- KBaCu2Sb2 (110) (Pnnm): r2SCAN+rVV10 surface energy 0.70 J m-2
- Sr6Ca2ScO9 (10-11) (P-31m): r2SCAN meta-GGA surface energy 0.71 J m-2
- Al2H3F3 (P1), (011) surface: r2SCAN meta-GGA surface energy 0.71 J m-2
- Ti2NbGaH (100) (P4/mmm): DFT (PBEsol) surface energy 2.07 J m-2
- Cs3Hf3Ge3TaO16 (21-31) (R3m): r2SCAN meta-GGA surface energy 0.83 J m-2
- Sr14Ge11N6 (011) (Pmmn): r2SCAN+rVV10 surface energy 0.89 J m-2
- Sb4As3Se (10-2) (Pm): r2SCAN+rVV10 surface energy 0.38 J m-2
- Be2SnGeP4 (I-4), (213) surface: r2SCAN meta-GGA surface energy 1.12 J m-2